| Compound | Case | Functional | Remark | Result |
|---|---|---|---|---|
| interstitial H in amorphous In-Ga-Zn oxide (In:Ga:Zn = 2:2:1) | 168-atom sample no. 2 | HSE06 hybrid DFT | a learned potential made the glass; the activation energy is too high, to judge by measurements | long-range migration barrier from the lowest-energy site, charge state +1 1.60 eV |
| interstitial H in amorphous In-Ga-Zn oxide (In:Ga:Zn = 4:1:1) | mean over samples | DD-PBE0 | a learned potential made the glass; the activation energy is too high, to judge by measurements | long-range migration barrier from the lowest-energy site, charge state +1 1.42 eV |
| oxygen vacancy in amorphous Ga–Zn–O (Ga:Zn = 1:5) | 150-atom model no. 7 | HSE06 hybrid DFT | a learned potential made the glass; not checked against measurements; corrected for the glass's own relaxation | long-range migration barrier from the lowest-energy site, charge state +2 1.42 eV |
| a-InGaZnO<sub>4</sub> (cooled at 270 K/ps) with interstitial H | 168-atom model no. 3 | HSE06 (relaxed in HSE06) | a learned potential made the glass; the activation energy is too high, to judge by measurements | long-range migration barrier from the lowest-energy site, charge state +1 1.57 eV |
| an O vacancy in amorphous In-Ga-Zn oxide (In:Ga:Zn = 10:1:1) | 177-atom sample no. 7 | DD-PBE0 | a learned potential made the glass; not checked against measurements; the highest saddle's energy is only estimated; corrected for the glass's own relaxation | long-range migration barrier from the lowest-energy site, charge state +2 1.17 eV |
| vacant O site in amorphous In–Ga–Zn oxide (In:Ga:Zn = 3:2:1) | 174-atom model no. 4 | HSE06 hybrid DFT | a learned potential made the glass; not checked against measurements; corrected for the glass's own relaxation; a lower path may be missing | long-range migration barrier from the lowest-energy site, charge state +2 1.60 eV |
| oxygen vacancy in amorphous Ga–Zn–O (Ga:Zn = 2:1) | 168-atom model no. 8 | HSE06 hybrid DFT | a learned potential made the glass; not checked against measurements; corrected for the glass's own relaxation | long-range migration barrier from the lowest-energy site, charge state +2 1.49 eV |
| H_i in a-In-Ga-O (In:Ga = 1:1) | 180-atom model no. 7 | HSE06 (relaxed in HSE06) | a learned potential made the glass; the activation energy is too high, to judge by measurements | long-range migration barrier from the lowest-energy site, charge state +1 1.72 eV |
| H interstitial in amorphous In-Ga-Sn-O (In:Ga:Sn = 4:1:1) | 155-atom model no. 1 | HISS | a learned potential made the glass; the activation energy is too high, to judge by measurements | long-range migration barrier from the lowest-energy site, charge state +1 1.53 eV |
| H interstitial in amorphous In-Ga-Zn-O (In:Ga:Zn = 1:3:2) | 168-atom model no. 2 | HISS | a learned potential made the glass; the activation energy is too high, to judge by measurements | long-range migration barrier from the lowest-energy site, charge state +1 1.45 eV |
| H_i in a-In-Ga-O (In:Ga = 3:1) | 180-atom model no. 7 | HSE06 hybrid DFT | a learned potential made the glass; the activation energy is too high, to judge by measurements | long-range migration barrier from the lowest-energy site, charge state +1 1.27 eV |
| oxygen vacancy in amorphous Ga–Zn–O (Ga:Zn = 1:1) | 162-atom model no. 1 | HSE06 (relaxed in HSE06) | a learned potential made the glass; not checked against measurements | long-range migration barrier from the lowest-energy site, charge state +2 1.87 eV |
| vacant O site in amorphous In–Ga–Zn oxide (In:Ga:Zn = 5:1:6) | 162-atom model no. 7 | r2SCAN meta-GGA | a learned potential made the glass; not checked against measurements; corrected for the glass's own relaxation | long-range migration barrier from the lowest-energy site, charge state +2 1.17 eV |
| an O vacancy in amorphous In-Ga-Zn oxide (In:Ga:Zn = 1:2:1) | 171-atom sample no. 3 | HISS | a learned potential made the glass; not checked against measurements; the highest saddle's energy is only estimated; corrected for the glass's own relaxation | long-range migration barrier from the lowest-energy site, charge state +2 1.77 eV |
| vacant O site in amorphous In–Ga–Zn oxide (In:Ga:Zn = 5:1:3) | 168-atom model no. 2 | HISS | a learned potential made the glass; not checked against measurements; the highest saddle's energy is only estimated; corrected for the glass's own relaxation | long-range migration barrier from the lowest-energy site, charge state +2 1.49 eV |
| oxygen vacancy in amorphous In–Zn–O (In:Zn = 1:3) | 153-atom model no. 2 | HSE06 hybrid DFT | a learned potential made the glass; not checked against measurements | long-range migration barrier from the lowest-energy site, charge state +2 1.54 eV |
| H_i in a-Ga-Zn-O (Ga:Zn = 1:2) | 156-atom model no. 7 | r2SCAN meta-GGA | a learned potential made the glass; the activation energy is too high, to judge by measurements | long-range migration barrier from the lowest-energy site, charge state +1 1.35 eV |
| an O vacancy in amorphous In2O3 | 180-atom sample no. 5 | HISS | a learned potential made the glass; not checked against measurements | long-range migration barrier from the lowest-energy site, charge state +2 1.32 eV |
| vacant O site in amorphous In–Ga–Zn oxide (In:Ga:Zn = 3:1:2) | sample-averaged | r2SCAN meta-GGA | a learned potential made the glass; not checked against measurements | long-range migration barrier from the lowest-energy site, charge state +2 1.39 eV |
| interstitial H in amorphous Ga-Zn oxide (Ga:Zn = 5:1) | mean over samples | r2SCAN meta-GGA | a learned potential made the glass; the activation energy is too high, to judge by measurements | long-range migration barrier from the lowest-energy site, charge state +1 1.35 eV |
| H interstitial in amorphous In-Ga-Zn-O (In:Ga:Zn = 1:4:1) | 174-atom model no. 4 | HISS | a learned potential made the glass; the activation energy is too high, to judge by measurements | long-range migration barrier from the lowest-energy site, charge state +1 1.68 eV |
| H_i in a-In-Zn-O (In:Zn = 2:1) | 168-atom model no. 8 | r2SCAN meta-GGA | a learned potential made the glass; the activation energy is too high, to judge by measurements; corrected for the glass's own relaxation | long-range migration barrier from the lowest-energy site, charge state +1 1.36 eV |
| H interstitial in amorphous In-Ga-Zn-O (In:Ga:Zn = 2:1:3) | 162-atom model no. 2 | DD-PBE0 | a learned potential made the glass; the activation energy is too high, to judge by measurements | long-range migration barrier from the lowest-energy site, charge state +1 1.23 eV |
| H interstitial in amorphous In-Ga-Zn-O (In:Ga:Zn = 1:1:4) | 156-atom model no. 3 | HISS | a learned potential made the glass; the activation energy is too high, to judge by measurements | long-range migration barrier from the lowest-energy site, charge state +1 1.37 eV |